Formula & Symmetry & System & Method & Remark & Direction-averaged surface stress (tensile positive) [N/m] \\
\hline
SrY$_2$RhO$_6$(010) slab & P2$_1$/c, monoclinic & O-terminated, with O, O and Y beneath & DFT (r2SCAN) & - & 1.9 \\
CuMnVO4 & Cmcm & (010) surface, ending in half a plane of O over Cu, V, 2 O, 2 Mn, 2 O, V, Cu and 4 O & r2SCAN+U & - & 1.9 \\
Hf$_2$AlN(10$\bar{1}$4) slab & R$\bar{3}$m, rhombohedral & Hf-terminated, with AlN beneath & DFT (r2SCAN) & - & 3.7 \\
CaPd$_2$P$_2$(112) slab & I4/mmm, tetragonal & P-terminated, with CaPd$_2$ beneath & DFT (r2SCAN) & - & 0.8 \\
EuAl$_2$Ge$_2$(10$\bar{1}$0) slab & P$\bar{3}$m1, trigonal & terminated by a half layer of Eu, with AlGe beneath & DFT (r2SCAN) & - & 0.0 \\
Ti$_2$V$_2$Ru(101) slab & I4/mmm, tetragonal & Ti-terminated, with V beneath & DFT (r2SCAN) & - & 2.4 \\
beta′-AuZn(111) slab & - & terminated by a half layer of Au, with Zn beneath & DFT (r2SCAN) & - & 1.3 \\
glaserite-type K$_3$HoV$_2$O$_8$(0001) slab & - & terminated by a half layer of K, with O beneath & DFT (r2SCAN) & 4f levels left out & 0.1 \\
bismuth scandate(111) slab & C2/c, monoclinic & terminated by a half layer of O, with Bi beneath & DFT (r2SCAN) & - & 0.7 \\
cubic copper nitride(100) slab & - & terminated by a half layer of Cu, with Cu$_2$N beneath & DFT (r2SCAN) & - & 1.6 \\
Ca$_3$In$_2$As$_4$(110) slab & Pnnm, orthorhombic & As-terminated, with In, Ca and As beneath & r2SCAN+rVV10 & - & 0.1 \\
Li7Sn2 & Cmmm & (110) surface, ending in half a plane of Li over 2 Li & DFT (r2SCAN) & - & 0.8 \\